Simulation summary

Formula	Space group	Case	Theory	Remark	Total magnetization of the cell [Bohr magnetons]
Lu2AlNbO7	Cm	neutral V_Lu defect, 33-atom cell	PBEsol	doubtful: two programs disagree under PBEsol	3